First-principles data

tetragonal SrAu2ZnGa (space group I-4m2) | PET-OMat-S (machine-learned potential) | volume per atom: 22.3 Å³/atom
monoclinic LaMn4Al8 (space group C2/m), Zn_Al defect (10-fold site), 1 in 16 | GGA-PBEsol (remark: not the ground state) | near-Fermi-level density of states (DOS, window half-width ≈ 0.4 eV): 0.770 states/eV per atom | spin polarisation in the vicinity of the Fermi level: -7.33 % | net spin magnetization integrated over the cell: 16.42 μ_B | maximum spin magnetic moment on a single atom: 2.147 μ_B
triclinic In2AsSb (space group P1), neutral V_As defect (site 2 of 2), 32-atom cell | WC (remark: doubtful) | net spin magnetization integrated over the cell: 0.367 μ_B | maximum spin magnetic moment on a single atom: 0.051 μ_B
tetragonal La2AuGa7 (space group P-4m2), Cu_Au defect, 1 in 4 | GGA-PBEsol | substitution energy E_sub: 0.57 eV
NaSrBi, slab cut parallel to the (10-10) plane, about 7 Å thick (on the ordered crystal's own axes) | PBEsol+D3(BJ) | electron affinity χ: 2.97 eV
trigonal Pt5S8Se2 (space group P-3m1), Sb_Se defect, 1 in 6 | rVV10 | computed E_gap (HOMO-LUMO): 0.000 eV
orthorhombic BaCaCdSb2 (space group Cmc21), (100) slab, 9.4 Å film | WC | IP: 3.52 eV
Ca3PbH2 (space group Cmcm), (110) surface, 13.9 Å film | HSE | electron affinity χ: 2.76 eV
hexagonal SnGe (space group P63mc), (10-10) slab, 11.2 Å film, hydrogen-capped | r²SCAN | electron affinity χ: 3.94 eV
WPd3, (100) film, about 9 Å thick ({0001} on the underlying hexagonal axes) | LDA | work function Φ: 5.32 eV
TiNbWAl (space group F-43m), (110) surface, 11.2 Å film | vdW-DF3-opt2 | work function Φ: 4.67 eV
V2CuNi (space group C2/m) | r²SCAN | volume per atom: 12.0 Å³/atom